DFT results

rhombohedral Cu3Mn3O8 (No. 166) by r2SCAN+U → net spin moment 0.6 μ_B/atom
tetragonal NaFeF6 (No. 102) by r2SCAN+U → net spin moment 0.4 μ_B/atom
orthorhombic Co3Ta2S8 (No. 55) by r2SCAN → net spin moment 0.2 μ_B/atom
KBiCuCl6 (C2) by r2SCAN+U+rVV10 → net spin moment 0.1 μ_B/atom
tetragonal CaTi2Sb2O (No. 123) by r2SCAN → net spin moment 0.0 μ_B/atom
cubic Y3AuN (No. 221) by r2SCAN → net spin moment 0.2 μ_B/atom
triclinic Y2ZnCrO6 (No. 2) by r2SCAN+U → net spin moment 0.2 μ_B/atom
orthorhombic Rb2KCo2F7 (No. 44) by r2SCAN+U → net spin moment 0.0 μ_B/atom
monoclinic Li4CrAsO6 (No. 5) by r2SCAN+U → net spin moment 0.0 μ_B/atom
triclinic C22H36CuN6O12 (No. 2) by r2SCAN+rVV10 → net spin moment 0.0 μ_B/atom
Ti2CoNi (P4/mmm) by r2SCAN → net spin moment 0.0 μ_B/atom
triclinic Li4Fe3V3W2O16 (No. 1) by r2SCAN+U → net spin moment 0.0 μ_B/atom